With PBEsol+DMFT at 600 K with a fixed double counting, we obtain for WCoB (space group Pnma) (double counting: fixed, kelvin: 600) a magnetic ions' share of the states at the poorer edge of the gap by DMFT, taken as 0 if there is no gap or a wide band sets it of 0.0 %. With DFT-HSE06, we obtain for CsVO3 (space group Imma) a theoretical band gap of 4.56 eV. Measurements on CsVO3 (Pbcm) find an optical gap of 3.4 eV (absorption edge, approximate). Calculations on ThNi2Al3 (space group P6/mmm) with DFT-r2SCAN yield a density of 7.28 g/cm³, an energy above competing phases of -43 meV/atom, a cohesive energy of 5.00 eV/atom and a states at Fermi level of 0.41 per eV per atom. Calculations on tetragonal Rb2KInF6 with DFT-r2SCAN yield a net magnetic moment of 0.00 μB/atom. Calculations on Li2HfN2 (space group P-3m1) with DFT-r2SCAN yield a density of 7.40 g/cm³, an energy above competing phases of -111 meV/atom and a cohesive energy of 5.20 eV/atom. Calculations on Ti2Nb4HgSn (space group Pmmm) with DFT-r2SCAN yield a formation energy of -0.11 eV/atom. Calculations on MnO (manganese(II) oxide) (space group P63/mmc) with r²SCAN+U yield a density of 5.36 g/cm³ and an energy above competing phases of 23 meV/atom. Measurements on MnO (Fm-3m) find a density of 5.37 g/cm³ (296 K). With r²SCAN+rVV10, we obtain for Ag2HgSI2 (space group Cmc21) a net magnetic moment of 0.00 μB/atom. Calculations on VF2 (vanadium(II) fluoride) (space group P21212) with r²SCAN+U+rVV10 yield a formation energy of -2.98 eV/atom. Calculations on Tl2CdSnSe4 (space group I-42m) (temperature: 300, doping: 20) with DFT-r2SCAN yield a conductivity mass with 10²⁰ electrons per cm³ at 300 K of 0.57 mₑ, a complexity factor with 10²⁰ electrons per cm³ at 300 K of 1.1, a peak power factor with electrons at 300 K for 10 fs along the best axis of 4.7 μW/(cm K²), a conductivity mass with 10²⁰ holes per cm³ at 300 K of 0.55 mₑ, a complexity factor with 10²⁰ holes per cm³ at 300 K of 1.1 and a peak power factor with holes at 300 K for 10 fs along the best axis of 4.8 μW/(cm K²). With r²SCAN+rVV10, we obtain for AlAsO3 (aluminum arsenite) (space group P21/c) a theoretical band gap of 4.87 eV. With r²SCAN+rVV10, we obtain for EuB2O3F2 (space group Pnc2) a formation energy of -3.17 eV/atom.